Compound; Space group; Case; Functional; Result
InTa7O19; P-6c2; interstitial Mg; the study of a defect (r²SCAN, against HSE06's band edges, with one trapped carrier's self-interaction removed); "E_form (mid-gap Fermi level, growth conditions favoring the defect) -1.72 eV; interstitial formation energy at mid-gap (elemental reference) -4.98 eV"
orthorhombic Zn2TaN3; No. 36; Cd_i center; the study of a defect (r²SCAN, against HSE06's band edges); "E_form (mid-gap Fermi level, growth conditions favoring the defect) 3.58 eV; interstitial formation energy at mid-gap (elemental reference) 3.58 eV"
tetragonal ordered ZnTe0.5Se0.5; No. 115; Na_Zn center; the study of a defect (r²SCAN+rVV10, against HSE06's band edges); E_form (mid-gap Fermi level, growth conditions favoring the defect) 0.55 eV
tetragonal BeZnSi2As4; No. 82; Na_Zn center; the study of a defect (r²SCAN, against HSE06's band edges); "E_form (mid-gap Fermi level, growth conditions favoring the defect) 1.51 eV; defect formation energy E_f (most stable site, EF at mid-gap, growth conditions favoring the defect) 1.51 eV"
LTA-type zeolite SiO2; -; vanadium incorporated on the Si sublattice; the study of a defect (r²SCAN, against HSE06's band edges); E_form (mid-gap Fermi level, growth conditions favoring the defect) 1.24 eV
monoclinic Mg3Te2Se; No. 9; Ga_i center; the study of a defect (r²SCAN+rVV10, against HSE06's band edges); "E_form (mid-gap Fermi level, growth conditions favoring the defect) 1.53 eV; interstitial formation energy at mid-gap (elemental reference) 1.53 eV"
Ag2CuPTe4; I-4; interstitial Br; the study of a defect (r²SCAN+rVV10, against HSE06's band edges); "E_form (mid-gap Fermi level, growth conditions favoring the defect) 1.49 eV; interstitial formation energy at mid-gap (elemental reference) 0.41 eV"
gamma-Y2Si2O7; No. 14; Na_i center; the study of a defect (r²SCAN, against HSE06's band edges, with one trapped carrier's self-interaction removed); "E_form (mid-gap Fermi level, growth conditions favoring the defect) 0.84 eV; interstitial formation energy at mid-gap (elemental reference) -0.08 eV"
Si2BAs; I-42d; interstitial Zn; the study of a defect (r²SCAN, against HSE06's band edges); "E_form (mid-gap Fermi level, growth conditions favoring the defect) 3.61 eV; interstitial formation energy at mid-gap (elemental reference) 2.99 eV"
Cd4ZnS5; R3m; Na on Cd's site; the study of a defect (r²SCAN, against HSE06's band edges, with one trapped carrier's self-interaction removed); E_form (mid-gap Fermi level, growth conditions favoring the defect) 0.63 eV
cubic La3Cu3Bi4; No. 220; C_i center; the study of a defect (r²SCAN+rVV10, against HSE06's band edges); "E_form (mid-gap Fermi level, growth conditions favoring the defect) 3.79 eV; interstitial formation energy at mid-gap (elemental reference) 3.79 eV"
Ba7Bi4O; C2/m; interstitial H; the study of a defect (r²SCAN+rVV10, against HSE06's band edges); E_form (mid-gap Fermi level, growth conditions favoring the defect) 0.27 eV
monoclinic SnGe2O6; No. 15; H_i center; the study of a defect (r²SCAN, against HSE06's band edges); E_form (mid-gap Fermi level, growth conditions favoring the defect) -0.45 eV
cubic ordered CdTe0.75Se0.25; No. 215; Li_Cd center; the study of a defect (r²SCAN+rVV10, against HSE06's band edges); E_form (mid-gap Fermi level, growth conditions favoring the defect) 0.42 eV
β-Ga2O3; No. 12; Cd_Ga center; the study of a defect (r²SCAN, against HSE06's band edges); E_form (mid-gap Fermi level, growth conditions favoring the defect) 1.76 eV
monoclinic Ba6Ge2O; No. 14; H_i center; the study of a defect (r²SCAN, against HSE06's band edges); E_form (mid-gap Fermi level, growth conditions favoring the defect) -0.16 eV